Computed values

- Mg2SeTe (R-3m, rhombohedral): DFT (LDA) (remark: without LO-TO splitting) highest optical phonon frequency at Γ 315 cm⁻¹
- CoPtNi3Al5 (P4mm, tetragonal), mercury substitutional on aluminum (Hg(Al)) (site 5 of 5), sublattice concentration 1/20: rVV10 density of states N(E) averaged over approximately EF ± 0.4 eV 0.477 states/eV per atom
- UN2 (Fm-3m, cubic), (111) surface plane, 18.1 Å slab: hybrid DFT (HSE06) specific surface energy 1.09 J m⁻²
- SrPt2CuGa (I-4m2), Ag substituting for Cu, 1 in 5: BEEF-vdW (remark: doubtful: it includes the strain energy of another functional's geometry) ΔE_sub 0.32 eV
- stannite Cu2CdSiTe4, tantalum substitutional on cadmium (Ta(Cd)), x_Ta = 20%: DFT (PBEsol) (remark: doubtful) total magnetic moment per cell 0.498 μB, largest on-site spin moment 0.188 μB
- Li6La2Ag7Au (Pm, monoclinic): PET-MAD-S 1.6 (machine-learned potential) polycrystalline shear modulus in the Voigt-Reuss-Hill approximation 15.22 GPa, aggregate Young's modulus Y (VRH) 41.25 GPa, highest zone-center phonon frequency of the computed cell 424.3 cm⁻¹, mixing enthalpy with respect to R-3m Li3LaAg4 and R-3m Li3LaAu4 -13.06 meV per atom, VRH Poisson's ratio 0.355, polycrystalline longitudinal sound velocity 3.146 km/s
- LaRh2P2 (P3_221, trigonal), neutral native lanthanum interstitial (La(i)), simulation box of 30 atoms: hybrid DFT (HSE06) density of states N(E) averaged over approximately EF ± 0.4 eV 0.327 states/eV per atom
- MgCdB4 (Pmmm, orthorhombic): WC density of states N(E) averaged over approximately EF ± 0.4 eV 0.212 states/eV per atom
- spinel ZnGa2O4 (Fd-3m, cubic), rhenium substitutional on gallium (Re(Ga)), x_Re = 25%: DFT (LDA) (remark: doubtful: the moment doesn't fit the electron count, so bands are partly filled on this k-mesh) total magnetic moment per cell 2.139 μB, largest on-site spin moment 1.399 μB
- Mg2CdHgTe4 (P3m1, trigonal), (11-20) surface plane, 4.6 Å slab: vdW-DF2 EA 3.21 eV
- Ga2Al4P3As3 (Cm, monoclinic), nitrogen substitutional on phosphorus (N(P)) (site 3 of 3), sublattice concentration 1/6: DFT (r2SCAN) calculated largest Eg near the Fermi energy 0.570 eV, calculated HOMO-LUMO energy gap ΔEHL 0.570 eV
- NbV2 (Fd-3m, cubic), neutral hydrogen in an interstitial position (H(i)), simulation box of 24 atoms: DFT (PBEsol) density of states N(E) averaged over approximately EF ± 0.4 eV 1.153 states/eV per atom
- AmSb (R-3m, rhombohedral), lead substitutional on antimony (Pb(Sb)), sublattice concentration 1/14: DFT (PBEsol) ΔE_sub 1.40 eV
- AgAu3In4O8 (R-3m): OFR2 (remark: doubtful: the gap is so narrow that the bands may be inverted) electron effective mass 0.76 m0
- CuCoSnS4 (Imma, orthorhombic), antimony substitutional on cobalt (Sb(Co)), sublattice concentration 1/4: DFT (r2SCAN) ΔE_sub 1.37 eV
- MgPb2SnSe4 (C2/m): DFT (PBEsol) θD^el 225.9 K